First-principles data

La-doped antipolar orthorhombic Pbca ZrO₂ with 6.25% La on the cation sites and 1.56% charge-compensating O vacancies on the O sites (in-plane lattice fixed to the polar phase's (111) plane at +1% biaxial strain, most stable orientation of this phase, one Zr₃₀La₂O₆₃ special quasirandom structure) was studied in r²SCAN+rVV10, where its cell volume normalised by the number of cation sites equals 34.69 Å^3 and its in-plane film stress, averaged over the two in-plane directions (tensile > 0) equals 3.4 GPa.
the antipolar Pbca phase of HfO₂ with Sr and W substituted on 3.12% and 3.12% of the cation sites, respectively (relaxed lattice parameters and positions (zero stress), one Hf₃₀SrWO₆₄ SQS, no configurational averaging) was studied in r²SCAN+rVV10, where its cell volume normalised by the number of cation sites equals 33.10 Å^3.
Within r²SCAN+rVV10, charge-compensated Gd-doped tetragonal Hf₀.₂₅Zr₀.₇₅O₂ (P42/nmc) with Gd on 6.25% of cation sites and vacancies on 1.56% of O sites (relaxed lattice parameters and positions (zero stress), one Zr₂₃Hf₇Gd₂O₆₃ SQS, no configurational averaging) is found to have a cell volume normalised by the number of cation sites of 33.75 Å^3.
monoclinic ZrO₂, space group P21/c, doped with gadolinium (12.5% of cation sites) and containing 3.12% compensating oxygen vacancies (in-plane lattice fixed to the polar phase's (001) plane at +2% biaxial strain, most stable orientation of this phase, one Zr₂₈Gd₄O₆₂ special quasirandom structure) was studied in r²SCAN+rVV10, where its cell volume normalised by the number of cation sites equals 36.05 Å^3 and its in-plane film stress, averaged over the two in-plane directions (tensile > 0) equals 0.7 GPa.
Within r²SCAN+rVV10, Sr-doped antipolar orthorhombic Pbca Hf₀.₅Zr₀.₅O₂ with 6.25% Sr on the cation sites and 3.12% charge-compensating O vacancies on the O sites (in-plane lattice fixed to the polar phase's (001) plane at -2% biaxial strain, most stable orientation of this phase, one Hf₁₅Zr₁₅Sr₂O₆₂ special quasirandom structure) is found to have a cell volume normalised by the number of cation sites of 33.73 Å^3 and an in-plane film stress, averaged over the two in-plane directions (tensile > 0) of -0.2 GPa.
Within r²SCAN+rVV10, Ca and Sn co-doped wurtzite AlN (25% and 25% of cation sites, respectively) (stress-free, single Al₂₄Ca₁₂Sn₁₂N₄₈ special quasirandom structure, lowest-barrier path found without constraints for polarization reversal in 48 formula units) is found to have a volume per cation at the transition state of 26.44 Å^3, a c/a at the transition state of 1.579 and a theoretical band-gap energy (at the transition state) of 1.04 eV.
Mg and Ti co-doped wurtzite Al₀.₆₇Sc₀.₃₃N (4.17% and 4.17% of cation sites, respectively) (zero stress, single Al₂₈Sc₁₆Ti₂Mg₂N₄₈ SQS, homogeneous polarization switching via the nonpolar h-BN-like phase) was studied in r²SCAN+rVV10, where its volume per cation at the transition state equals 22.38 Å^3, its c/a at the transition state equals 1.304 and its theoretical band-gap energy (at the transition state) equals 1.66 eV.
Within r²SCAN+rVV10, La-substituted polar orthorhombic HfO₂ with La on 6.25% of cation sites and 1.56% of the O sites vacant to compensate it ((001) film, εxx = εyy = 0%, single SQS cell (Hf₃₀La₂O₆₃), lowest unconstrained switching pathway found, 32 f.u. switched) is found to have a volume per cation at the transition state of 34.17 Å^3 and a theoretical band-gap energy (at the transition state) of 3.72 eV.
polar orthorhombic (Pca21) Hf0.75Zr0.25O2 with uncompensated vacancies on 6.25% of the O sites (stress-free, one quasi-random Hf24Zr8O60 cell, uniform polarization reversal through the tetragonal structure) was studied in r²SCAN+rVV10, where its volume per cation at the transition state equals 33.09 Å^3 and its theoretical band-gap energy (at the transition state) equals 0.56 eV.
Be and Ge co-doped wurtzite AlN (8.33% and 8.33% of cation sites, respectively) (stress-free, single Al₄₀Be₄Ge₄N₄₈ special quasirandom structure, lowest-barrier path found without constraints for polarization reversal in 48 formula units) was studied in r²SCAN+rVV10, where its volume per cation at the transition state equals 20.84 Å^3, its c/a at the transition state equals 1.622 and its theoretical band-gap energy (at the transition state) equals 3.48 eV.
Within r²SCAN+rVV10, Pca2₁ Hf₀.₅Zr₀.₅O₂ (film orientation (011), biaxial strain -2%, one Hf₁₆Zr₁₆O₆₄ SQS, switching path: uniform, polar ↔ spacer layer swap) is found to have a volume per cation at the transition state of 32.96 Å^3 and a theoretical band-gap energy (at the transition state) of 4.77 eV.
Sr-substituted polar orthorhombic Hf₀.₅Zr₀.₅O₂ with Sr on 3.12% of cation sites and 1.56% of the O sites vacant to compensate it (+1% biaxially strained (001) film, disorder represented by a single Zr₁₆Hf₁₅SrO₆₃ SQS, concerted polarization flip along the tetragonal pathway) was studied in r²SCAN+rVV10, where its volume per cation at the transition state equals 34.31 Å^3 and its theoretical band-gap energy (at the transition state) equals 4.24 eV.
Ba-substituted polar orthorhombic Hf₀.₅Zr₀.₅O₂ with Ba on 3.12% of cation sites and 1.56% of the O sites vacant to compensate it (film orientation (111), biaxial strain -2%, one Zr₁₆Hf₁₅BaO₆₃ SQS, switching path: uniform, polar ↔ spacer layer swap) was studied in r²SCAN+rVV10, where its volume per cation at the transition state equals 33.78 Å^3 and its theoretical band-gap energy (at the transition state) equals 4.30 eV.
Within r²SCAN+rVV10, Cr-substituted polar orthorhombic Hf₀.₅Zr₀.₅O₂ with Cr on 18.8% of cation sites and 4.69% of the O sites vacant to compensate it (stress-free, single Hf₁₃Zr₁₃Cr₆O₆₁ special quasirandom structure, lowest-barrier path found without constraints for polarization reversal in 32 formula units) (remark: the saddle is unconfirmed) is found to have a volume per cation at the transition state of 32.86 Å^3 and a theoretical band-gap energy (at the transition state) of 1.49 eV.
Zn and Ti co-doped wurtzite AlN (8.33% and 8.33% of cation sites, respectively) ((0001) film, εxx = εyy = -2%, single SQS cell (Al₄₀Zn₄Ti₄N₄₈), lowest unconstrained switching pathway found, 48 f.u. switched) was studied in r²SCAN+rVV10, where its volume per cation at the transition state equals 21.17 Å^3, its c/a at the transition state equals 1.682 and its theoretical band-gap energy (at the transition state) equals 1.81 eV.
Within r²SCAN+rVV10, layered hexagonal AlN co-doped with 8.33 cat% Mg and 8.33 cat% Si, held flat (film constrained in plane to the (0001) net of the wurtzite phase, equibiaxial strain +2%, alloy modeled by one Al₄₀Mg₄Si₄N₄₈ SQS) is found to have a cell volume normalised by the number of cation sites of 18.71 Å^3, a ratio of lattice constants c/a of 1.355 and an in-plane film stress, averaged over the two in-plane directions (tensile > 0) of -20.2 GPa.
wurtzite AlN with P on 2.08% of the anion sites (stress-free, Al48PN47 cell, uniform polarization reversal through the layered hexagonal structure) was studied in r²SCAN+rVV10, where its volume per cation at the transition state equals 19.85 Å^3, its c/a at the transition state equals 1.287 and its theoretical band-gap energy (at the transition state) equals 3.67 eV.
antipolar orthorhombic (Pbca) HfO2 with S on 1.56% of the anion sites (Hf₃₂O₆₃S cell at its equilibrium lattice parameters) was studied in r²SCAN+rVV10, where its cell volume normalised by the number of cation sites equals 33.18 Å^3.
Sc-substituted polar orthorhombic Hf₀.₇₅Zr₀.₂₅O₂ with Sc on 6.25% of cation sites and 1.56% of the O sites vacant to compensate it (stress-free cell, one SQS of composition Hf₂₃Zr₇Sc₂O₆₃, uniform +P to -P reversal, polar ↔ spacer layers) was studied in r²SCAN+rVV10 (remark: another path to the same state is lower), where its volume per cation at the transition state equals 35.49 Å^3 and its theoretical band-gap energy (at the transition state) equals 4.22 eV.
Ga-doped antipolar orthorhombic Pbca ZrO₂ with 6.25% Ga on the cation sites and 1.56% charge-compensating O vacancies on the O sites (in-plane lattice fixed to the polar phase's (001) plane at -3% biaxial strain, most stable orientation of this phase, one Zr₃₀Ga₂O₆₃ special quasirandom structure) was studied in r²SCAN+rVV10, where its cell volume normalised by the number of cation sites equals 33.03 Å^3 and its in-plane film stress, averaged over the two in-plane directions (tensile > 0) equals -3.5 GPa.
Within r²SCAN+rVV10, non-polar orthorhombic Hf₀.₅Zr₀.₅O₂ (space group Pbcn) doped with 6.25 cat.% Sn (in-plane lattice fixed to the polar phase's (001) plane at -2% biaxial strain, most stable orientation of this phase, one Hf₁₅Zr₁₅Sn₂O₆₄ special quasirandom structure) is found to have a cell volume normalised by the number of cation sites of 36.27 Å^3 and an in-plane film stress, averaged over the two in-plane directions (tensile > 0) of -2.4 GPa.
Within r²SCAN+rVV10, antipolar orthorhombic ZrO₂ (Pbca) with 12.5 cat.% Y, 6.25 cat.% Ge and charge-compensating oxygen vacancies (3.12% of O sites) (relaxed lattice parameters and positions (zero stress), one Zr₂₆Y₄Ge₂O₆₂ SQS, no configurational averaging) is found to have a cell volume normalised by the number of cation sites of 34.15 Å^3.
Within r²SCAN+rVV10, Se-substituted polar orthorhombic Hf₀.₅Zr₀.₅O₂ (Pca2_1) with Se on 6.25% of the anion sites (relaxed lattice parameters and positions (zero stress), one Hf₁₆Zr₁₆O₆₀Se₄ SQS, no configurational averaging) is found to have a cell volume normalised by the number of cation sites of 34.98 Å^3 and an average polar anion displacement relative to the fluorite structure of 0.382 angstrom.
Pca2₁ ZrO₂ ((101)-oriented film under 0% epitaxial (biaxial) strain, coherent polarization switching through the tetragonal phase) was studied in r²SCAN+rVV10, where its volume per cation at the transition state equals 33.89 Å^3 and its theoretical band-gap energy (at the transition state) equals 4.71 eV.